First-principles data

Crystal & Space group & Theory & Energy above the convex hull of competing phases [meV per atom] \\
\hline
AgBa$_2$F$_7$ & C2/m, No. 12 & r²SCAN+rVV10 & 13 \\
Ca$_4$N$_2$S & Fd-3m, No. 227 & DFT (r2SCAN) & 38 \\